First-principles data

short-circuited Pt(001)/BaTiO3(001)/Pt(001) capacitor with a tetragonal P4mm film, 17 cation planes thick, ending in BaO, at -1% biaxial strain, fcc Pt strained to fit the film, abrupt single-domain model, at the interface that the polarization points toward / r²SCAN+rVV10 (remark: not checked against measurements) / areal density of contacts from the film's Ba to the electrode's Pt 32.4 per nm² / shortest length of contacts from the film's Ba to the electrode's Pt 3.15 Å / mean length of contacts from the film's Ba to the electrode's Pt 3.97 Å